First-principles data

Co2FeAl [Fm-3m], (331) face
functional: RPBE
γ_surf: 2.4 J m-2